Calculated properties

| compound | symmetry | case | functional | remark | result |
|---|---|---|---|---|---|
| ZrHfB4 | #71 | - | PET-MAD-S 1.6 (machine-learned potential) | - | V/N 10.0 A^3/atom |
| AlYGe | #63 | (010) face, 20.6 Å film | DFT (PBEsol) | doubtful | electronic density of states near the Fermi level (within about 0.2 eV) 0.356 states/eV per atom |
| Sn2Si3C2Ge3 | #8 | Al incorporated on the Sn sublattice (4-fold site), 1 in 6 | DFT-LDA | - | electronic density of states near the Fermi level (within about 0.4 eV) 0.178 states/eV per atom |
| B20 MnSi | #198 | (001) face, 9.0 Å film | DFT (PBE) | - | electronic density of states near the Fermi level (within about 0.2 eV) 0.549 states/eV per atom; DOS spin polarization near EF -38.65 %; largest atomic spin magnetic moment 2.802 Bohr magnetons |